Compound, Space group, Case, Functional, Remark, Result, experiment
NaCdPSe4, I-4, on the lattice of NaCdPS4, HSE06+BSE, -, electron–hole binding energy of the lowest direct excitonic state 0.523 eV, -
rhombohedral AgNO3, R-3c, +3% [0001]/[11-20] shear strain, HSE06+BSE, -, electron–hole binding energy of the lowest direct excitonic state 1.444 eV; E_X (lowest bright state) 2.806 eV, -
trigonal BaBiAsO6, P312, -, HSE06+BSE, -, electron–hole binding energy of the lowest direct excitonic state 0.692 eV, -
K2RbBiF6, R3, -, HSE06+BSE, -, electron–hole binding energy of the lowest direct excitonic state 2.076 eV; E_X (lowest bright state) 4.184 eV; refractive index n at 589 nm with electron-hole interaction 1.614, -
monoclinic GaSBr, C2/m, -, HSE06+BSE, -, electron–hole binding energy of the lowest direct excitonic state 0.737 eV; E_X (lowest bright state) 2.838 eV; refractive index n at 589 nm with electron-hole interaction 2.185, -
cubic CaTiF6, Fm-3m, +1% axial strain in the [110] direction, HSE06+BSE, -, electron–hole binding energy of the lowest direct excitonic state 3.773 eV; E_X (lowest bright state) 4.504 eV; refractive index n at 589 nm with electron-hole interaction 1.564, -
trigonal LaZrBiO6, P312, -, HSE06+BSE, doubtful, electron–hole binding energy of the lowest direct excitonic state 0.740 eV; refractive index n at 589 nm with electron-hole interaction 2.189, -
R-Nb2O5, -, "uniaxial ε_[010] = +2%, ε_⊥ = 0", G0W0+BSE, -, electron–hole binding energy of the lowest direct excitonic state 1.031 eV; refractive index n at 589 nm with electron-hole interaction 2.267, "unstrained Nb2O5 (B, C2/c): refractive index 2.64 (at 632.8 nm)"
zinc-blende BeO, -, -, HSE06+BSE, -, electron–hole binding energy of the lowest direct excitonic state 0.630 eV; E_X (lowest bright state) 8.788 eV; refractive index n at 589 nm with electron-hole interaction 1.824, "BeO (hexagonal, P63mc): refractive index 1.72 (at 589 nm); BeO (wurtzite, P63mc): exciton binding energy 175 meV, or 0.175 eV"
Li2TiF6, Fm-3m, -, HSE06+BSE, -, electron–hole binding energy of the lowest direct excitonic state 3.610 eV; E_X (lowest bright state) 3.910 eV; strong-absorption onset (α = 10 μm⁻¹) 4.657 eV; optical reflectance for 589 nm light 5.084 %; refractive index n (λ = 589 nm) 1.582, -
tetragonal NaMgSbO4, I-4, under an applied pressure of 20 GPa, HSE06+BSE, -, electron–hole binding energy of the lowest direct excitonic state 0.560 eV; E_X (lowest bright state) 3.224 eV; refractive index n at 589 nm with electron-hole interaction 1.927, -
hexagonal NaAgF2, P63/mmc, -, G0W0+BSE, -, electron–hole binding energy of the lowest direct excitonic state 1.522 eV; refractive index n at 589 nm with electron-hole interaction 1.587, -
orthorhombic BN, Fmm2, +1.5% [100]/[010] shear strain, G0W0+BSE, -, electron–hole binding energy of the lowest direct excitonic state 0.734 eV; E_X (lowest bright state) 5.849 eV; refractive index n at 589 nm with electron-hole interaction 2.088, "unstrained BN (hBN, P63/mmc): exciton binding energy 149 meV (single crystal, optical absorption and cathodoluminescence); unstrained BN (phase not stated): refractive index 2.1 (long-wavelength electronic limit)"
hexagonal Mg4Ta2O9, P63/m, -, HSE06+BSE, "doubtful: differences from other cells or methods may come from unequal k-meshes, smearings or other settings", electron–hole binding energy of the lowest direct excitonic state 0.951 eV, -
monoclinic CsAuZrF6, C2, with the lattice vectors of CsInZrF6, HSE06+BSE, -, electron–hole binding energy of the lowest direct excitonic state 3.391 eV, -
M-YTaO4, C2/c, +1% uniaxial strain along [100], HSE06+BSE, -, electron–hole binding energy of the lowest direct excitonic state 0.858 eV; E_X (lowest bright state) 5.459 eV; refractive index n at 589 nm with electron-hole interaction 2.156, -